With HSE06, we obtain for BaPt4Au (space group P-6m2) a density of states within about 0.4 eV of the Fermi level of 0.504 states/eV per atom, a shear modulus (Hill average) of 62.64 GPa, a Young's modulus (Hill average) of 164.6 GPa, a highest zone-centre vibration of the computed cell of 196.6 cm⁻¹, an energy of mixing from BaPt5 and BaAu5 in the P6/mmm structure of -6.935 meV/atom and a Poisson's ratio (Hill average) of 0.314.

With HSE06, we obtain for Sn3SiGe4 (space group Pm) a density of states within about 0.4 eV of the Fermi level of 0.029 states/eV per atom and an energy of mixing from SnGe and SiGe in the Pmna structure of 28.69 meV/atom.

Calculations on Mo3 S7 Sn1 Te1 (space group P3m1, No. 156) (+1% axial strain along [1-100] at fixed cross-section) with PBEsol yield a density of states within about 0.4 eV of the Fermi level of 0.104 states/eV per atom.

Calculations on ordered ZrSe0.5S0.5 (space group Imma, No. 74) with HSE06 yield a density of states within about 0.4 eV of the Fermi level of 0.470 states/eV per atom and a highest zone-centre vibration of the computed cell of 292.7 cm⁻¹.

Calculations on Hf1 Pt2 Sr1 (space group Cmmm, No. 65) with AM05 yield a density of states within about 0.4 eV of the Fermi level of 0.543 states/eV per atom.

Calculations on CsCl-type NiAl with PBEsol yield a density of states within about 0.4 eV of the Fermi level of 0.440 states/eV per atom.

Calculations on Hf1 Te3 (space group P2_1/m, No. 11) with BEEF-vdW yield a density of states within about 0.4 eV of the Fermi level of 0.320 states/eV per atom.

Calculations on Cu1 P1 Sb2 Ti2 (space group Cm, No. 8) with r2SCAN+SOC yield a density of states within about 0.4 eV of the Fermi level of 0.600 states/eV per atom and an energy of mixing from CuTi2Sb3 and CuTi2P3 in the P-4m2 structure of 88.07 meV/atom.

With PBEsol, we obtain for B2 Mn1 (space group P6_3/mmc, No. 194) (same cell size and shape as WB2) a density of states within about 0.4 eV of the Fermi level of 0.591 states/eV per atom, a spin polarisation near the Fermi level of 33.21 % and a largest spin moment on one atom of 2.006 μB. As measured, unstrained B2 Mn1 (P6/mmm) has an ordered moment of 2.6 μB (for Mn, 77 K).

With AM05, we obtain for C3 Ge2 Si5 (space group Imm2, No. 44) a density of states within about 0.4 eV of the Fermi level of 0.167 states/eV per atom.

With HSE03, we obtain for ordered W0.25Mo0.75 (space group C2/m, No. 12) a density of states within about 0.4 eV of the Fermi level of 0.464 states/eV per atom.

With HSE06, we obtain for Al2 As1 In2 N3 (space group Pm, No. 6) a density of states within about 0.4 eV of the Fermi level of 0.056 states/eV per atom and a highest zone-centre vibration of the computed cell of 638.7 cm⁻¹.

With rVV10, we obtain for C1 Ga1 Ti3 (space group Pm-3m, No. 221) a density of states within about 0.4 eV of the Fermi level of 0.714 states/eV per atom.

With r2SCAN+SOC, we obtain for In2 S4 Sc1 (space group Imma, No. 74) a density of states within about 0.4 eV of the Fermi level of 0.404 states/eV per atom.

With LDA, we obtain for Hf1 Pt2 S10 Ta2 (space group C2/m, No. 12) (-0.75% (100) biaxial strain) a density of states within about 0.4 eV of the Fermi level of 0.291 states/eV per atom.

Calculations on Ag2 Ta3 (space group Fmmm, No. 69) with r2SCAN+SOC yield a density of states within about 0.4 eV of the Fermi level of 0.584 states/eV per atom.

With optB86b-vdW, we obtain for As1 In1 Zr2 (space group Cm, No. 8) a density of states within about 0.4 eV of the Fermi level of 0.547 states/eV per atom.

With PBEsol, we obtain for ordered Sr0.5Ca1.5Rh3Mg (space group R3m, No. 160) (remark: doubtful: the average over energy may be far from the value at the Fermi level itself, and can even change the other way) a density of states within about 0.4 eV of the Fermi level of 0.930 states/eV per atom.

With optB86b-vdW, we obtain for Hf1 N3 Nb1 Ru1 (space group P312, No. 149) a density of states within about 0.4 eV of the Fermi level of 0.570 states/eV per atom.

With PBEsol, we obtain for La3CuGa2 (space group P4/mmm) a density of states within about 0.4 eV of the Fermi level of 0.851 states/eV per atom and a highest zone-centre vibration of the computed cell of 155.0 cm⁻¹.

Calculations on Zr2STe3 (space group Cm) with LAK yield a density of states within about 0.4 eV of the Fermi level of 0.172 states/eV per atom.

With PBEsol, we obtain for Sc2CuAg2 (space group I4/mmm) a density of states within about 0.4 eV of the Fermi level of 0.697 states/eV per atom and a highest zone-centre vibration of the computed cell of 242.8 cm⁻¹.

Calculations on Mg2Hf2As3P (space group Pm) with HSE06 yield a density of states within about 0.4 eV of the Fermi level of 0.111 states/eV per atom and an energy of mixing from MgHfAs2 and MgHfP2 in the R-3m structure of 3.883 meV/atom.

With r2SCAN+rVV10, we obtain for ordered HfS0.75Se0.75Te0.5 (space group P3m1, No. 156) a density of states within about 0.4 eV of the Fermi level of 0.206 states/eV per atom, a shear modulus (Hill average) of 20.28 GPa, a Young's modulus (Hill average) of 50.42 GPa, an elastic constant C11 of 113.8 GPa, an elastic constant C12 of 22.74 GPa and an elastic constant C13 of 9.52 GPa.